DFT results

Crystal, Space group, System, Method, Result
RuCu2Al3, P4/mmm, "(101) surface, 14.2 Å film", HSE12s, theoretical band gap 0.0 eV
SrCdSbBr, R-3m, "As substituting for Sb, 1 in 8", HSE06+D3(BJ), theoretical gap between filled and empty levels 1.017 eV